We ran r²SCAN, harmonic on Fe6GeB2 (No. 12) and found that its softest optical mode frequency at the Γ point (r2SCAN, negative for an unstable mode) is 103 1/cm, its frequency of the top phonon branch at Γ at the r2SCAN level, ignoring LO-TO splitting is 824 1/cm, its DFT (r2SCAN) frequency of the lowest-lying period-doubling lattice mode (imaginary taken as negative) is 52 1/cm, its max. imag. phonon freq. (r2SCAN, listed as negative, 0 if none) is 0 1/cm, its phonon cutoff frequency from r2SCAN is 832 1/cm and its phonon DOS centroid (r2SCAN) is 299 1/cm. When fluorite-type platinum dialuminide is calculated with DFT (r2SCAN), the theoretical density is 8.04 g/cc, the formation energy with respect to competing phases is -30 meV atom⁻¹, the energy of cohesion is 5.25 eV per atom and the Fermi-level density of states is 0.38 per eV per atom. Measurements on it find a density of 7.963 g/cm³ (X-ray). We ran DFT (r2SCAN) on a Fe3MnZr2(21-30) slab (No. 194) and found that its electron work function is 3.72 eV. When a SnAg2K2Se4(011) slab (No. 13) is calculated with r²SCAN+rVV10, the specific surface energy is 0.39 J m⁻². When Ti3Ge2 (No. 127) is calculated with DFT (r2SCAN) (remark: the magnetic order is undecided), the highest magnetic moment on any atom is 0.40 μB, the μ_0M_s is 0.00 T, the absolute value of the spin polarization at EF is 0.00 % and the E(lowest non-FM order) − E(FM) is -5 meV per magnetic atom. When Mo3TiB4 (No. 38) is calculated with DFT (r2SCAN), the theoretical density is 7.67 g/cc, the formation energy with respect to competing phases is 5 meV atom⁻¹, the energy of cohesion is 6.48 eV per atom and the Fermi-level density of states is 0.45 per eV per atom. When an orthorhombic elemental iodine(110) slab is calculated with r²SCAN+rVV10 (remark: perhaps lowered by a distortion), the specific surface energy is 0.14 J m⁻². We ran DFT (r2SCAN) on a Mn2ErGe2(102) slab (No. 139) and found that its electron work function is 3.83 eV. When Fe2Pt (I4/mmm) is calculated with DFT (r2SCAN), the theoretical density is 12.83 g/cc, the formation energy with respect to competing phases is 51 meV atom⁻¹, the energy of cohesion is 5.20 eV per atom and the Fermi-level density of states is 0.86 per eV per atom. We ran DFT (r2SCAN) on Lu2Co3Ru (P63/mmc) and found that its incompressibility is 141 GPa. We ran DFT (r2SCAN) on In2CuLiSe4 (No. 82) and found that its theoretical density is 5.05 g/cc, its formation energy with respect to competing phases is 4 meV atom⁻¹ and its energy of cohesion is 3.35 eV per atom. We ran AMSET (on r²SCAN's bands) on GeP2S6 (R3) (light: sun, lifetime: 1, gap: G0W0, bands: semilocal) and found that its μe in the photovoltaic cell is 59.8 cm² V⁻¹ s⁻¹ and its μp in the cell is 7.0 cm² V⁻¹ s⁻¹. We ran r²SCAN+rVV10 on BiCdP (No. 5) and found that its magnetization M is 0.00 μB per atom. When Sr2CoRuO6 (C2/m) is calculated with DFT (r2SCAN), the modulus of rigidity (G) is 73 GPa and the Young modulus is 190 GPa. We ran DFT (r2SCAN) on Mg2BaP2 (No. 164) and found that its theoretical density is 3.28 g/cc, its formation energy with respect to competing phases is -116 meV atom⁻¹ and its energy of cohesion is 3.58 eV per atom. We ran r²SCAN+rVV10 on the (111) surface of CaGeN (P4/nmm) and found that its electron work function is 3.23 eV. We ran r²SCAN+rVV10 on In2TeS2 (Cc) and found that its magnetization M is 0.00 μB per atom. We ran DD-RSH-CAM with spin-orbit coupling on SnGa2GeS6 (No. 43) and found that its computed DD-RSH-CAM minimum direct gap minus fundamental gap is 0.00 eV. We ran r²SCAN+rVV10 on a Cu2AgSbTe4(114) slab (No. 82) and found that its specific surface energy is 0.43 J m⁻². When SnMgCu2Te4 (No. 121) is calculated with r²SCAN+rVV10, the magnetization M is 0.00 μB per atom. When ordered Sr0.75Ca0.25O (No. 221) is calculated with DFT (r2SCAN), the modulus of rigidity (G) is 64 GPa and the Young modulus is 157 GPa. When rocksalt barium monosulfide is calculated with DFT (r2SCAN), the theoretical density is 4.20 g/cc and the formation energy with respect to competing phases is -334 meV atom⁻¹. Measurements on it find a density of 4.3 g/cm³ (cubic, 293 K). We ran r²SCAN+U on inverse trirutile WCr2O6 and found that its E(lowest collinear) − E(spin spiral) is 0.0 meV per magnetic atom, its share of the cost of twisting the spins removed by exchange frustration is 15 %, its deviation from collinearity of the nearest mutually rotated spins in the spin spiral is 0.00 deg and its twist rate of the spin spiral is 0 ° per nm. We ran AFQMC on cohesion (against r²SCAN) on SrZrN2 (R-3m) and found that its change in cohesive energy on going from DFT to auxiliary-field QMC is 0.11 eV per atom.